DFT results

r2SCAN ΔSCF on r2SCAN+rVV10 geometries gives a surface Pt atom (bonded to 9 Pt, and to C of the adsorbate; 0.1 Å above the adsorbate-free surface's top heavy atom) beside the adsorbed product of the step OMe* → H2C=O* + H* (earlier: OMe is adsorbed alone) on clean Pt(111) (surface concentration Γ = 0.94 nm⁻²) (remark: the program warned about the relaxation's electronic state; the product may have lower forms) a Pt 4f7/2 binding energy (referenced to the Fermi level, calibrated to one measured line) of 71.45 eV, a Pt 4f7/2 binding energy shift relative to the substrate peak of 0.39 eV, a Pt 4f7/2 initial-state shift vs. the substrate line of -0.08 eV and a Pt 4f7/2 core-level shift from the substrate line (final-state part only) of 0.47 eV.